First-principles data

When PtZn4 intermetallic [I4/m] is calculated with r2SCAN meta-GGA, the average volume per atom is 14.0 Å³ per atom. When palladium diacetate [P2_1/m] is calculated with r2SCAN+rVV10 shifted to the HSE06 gap, the n(589 nm) at 20° from c is 1.67, the index of refraction at 589 nm along a principal axis tilted 13° from a is 1.70 and the real part of the refractive index for E ∥ b at 589 nm is 1.74.